Simulation summary

OH-terminated disordered RuO₂ layer on Ru(0001) at 3.8 OH/nm², modelling native ruthenium oxide, reaction [C4H9S]* + MoCl5 → Cl* + [C4H9S]MoCl4 at a full inhibitor layer of butanethiol (bound by BuSH + OH* → C4H9S* + H2O; 3.8 per nm²), less one molecule per cell,, simulation cell cross-section 1.57 nm²
functional: optB88-vdW//r2SCAN+rVV10
remark: not checked against measurements; from a constrained structure, not a true saddle; its electronic state is in doubt; one patch of a glass that a learned potential made; the adsorbed precursor is ionized, so this holds only at about one per cell; the reference layer relaxed to a lower form
activation energy Ea referenced to the adsorbed state: 0.19 eV